First-principles data

Compound  Functional  Remark  Thermochemical threshold energy at 0 K [eV]
F-atom loss on electron ionization of gaseous BHF2 (products: BHF⁺ + F + 2 e⁻)  B2GP-PLYP-D3(BJ)//ωB97X-D3(BJ)  not checked against measurements  15.28